Calculated properties

1. In$_6$N$_2$P$_3$Sb (Pm): LDA (remark: doubtful: it includes the strain energy of another functional's geometry) ΔE$_f$ 0.0 eV per atom
2. Ni$_3$Pt$_2$Fe$_2$ (Cmmm), uniaxially strained by +0.5% along [100]: PBEsol DOS near E$_F$ (about ±0.2 eV) 1.138 states/eV per atom, spin polarization ratio near the Fermi energy -52.83 %, largest atomic spin magnetic moment 2.625 μ_B, ΔE vs. the undeformed cell 0.126 meV/atom, uniaxial stress σ (positive in tension) 1.188 GPa
3. AlCuRu$_2$ (P4/mmm): LDA elastic modulus C$_{33}$ 332.5 GPa, elastic modulus C$_{44}$ 186.4 GPa, Poisson's ratio (Voigt–Reuss–Hill average) 0.296, longitudinal sound velocity v$_l$ (polycrystalline) 6.496 km s⁻¹, v$_t$ (polycrystal) 3.497 km s⁻¹, θ$_D$ from the mean sound velocity 500.7 K
4. AlFe$_2$Hf (P4/mmm), ordering with P4/mmm symmetry, 67% of pairs unlike: TM net magnetization 0.2 Bohr magnetons per atom
5. TbCs$_3$F$_6$ (Fm$\bar{3}$m): PBEsol largest atomic spin magnetic moment 5.801 μ_B
6. Ag2Sc2Te3Se (Pc): HSE06 avg. NN distance at the Sc site (4 neighbors) 2.740 angstrom
7. SnTe$_2$ (P6$_3$mc): v2-sregTM theoretical energy band gap 0.0 eV
8. Y$_2$TeO$_6$ (I$\bar{4}$2m): r2SCAN ΔE$_f$ -2.6 eV per atom
9. TaRb$_2$FrTe$_4$ (P$\bar{4}$2c), ordering with P222 symmetry, 33% of pairs unlike: sX-LDA (remark: doubtful: it includes the strain energy of another functional's geometry) relative energy vs. I$\bar{4}$2m ordering 6.237 meV/atom
10. NiPdPtFe (Pmm2): MACE-MPA-0 (machine-learned potential) bulk modulus K 202 GPa
11. Cu$_2$Ti (Cmmm): r2SCAN (remark: doubtful: it includes the strain energy of another functional's geometry) ΔE$_f$ 0.0 eV per atom
12. HfCrAl6 (P4/mmm): TASK DOS near E$_F$ (about ±0.2 eV) 0.275 states/eV per atom, spin polarization ratio near the Fermi energy -30.24 %, largest atomic spin magnetic moment 3.217 μ_B
13. Ni$_2$Mn (P2$_1$/m), uniaxially strained by -1.5% along [100]: PBEsol atomic volume 11 A^3/atom
14. Ag2PdHg2Cl8 (C2/m): r²SCAN+rVV10 directionally averaged hole effective mass (harmonic mean) 1.059 mₑ
15. CuSbSn (R$\bar{3}$m): PBEsol lattice parameter a 4.532 angstrom, lattice constant c 22.68 angstrom, volumetric mass density 7.509 g/cm^3, mean nearest-neighbour (NN) spacing 2.770 angstrom
16. RuMnIr6 (P4/mmm): r2SCAN DOS near E$_F$ (about ±0.4 eV) 0.821 states/eV per atom, largest atomic spin magnetic moment 3.384 μ_B